formula; space group; system; method; surface energy [J/m²]
monoclinic NaCuTiO₃ (010); C2/m; -; r2SCAN; 0.59
Sb3AsS4Br3Cl; P1; (20-1) surface; r2SCAN; 0.08